Computed values

C on O's site with added H near the interface of amorphous SiO2 on amorphous InGaZnO4 (2.2 Å into the amorphous InGaZnO4 from interface 2) was studied in HSE06 (remark: one site in one model; includes a wider rearrangement of the stack; an unsure charge correction; the passivant doesn't stay bonded at the defect; not checked against measurements), where its binding energy versus interstitial H 6.0 Å into amorphous InGaZnO4, positive if bound, p-type limit with EF at the a-InGaZnO4 VBM equals -0.43 eV, its E_bind (> 0 if bound) relative to interstitial H 6.0 Å into amorphous InGaZnO4, EF at mid-gap (a-InGaZnO4) equals -0.43 eV and its Eb (positive if bound) vs. interstitial H 6.0 Å into amorphous InGaZnO4, EF at the conduction band minimum of amorphous InGaZnO4 equals -0.43 eV.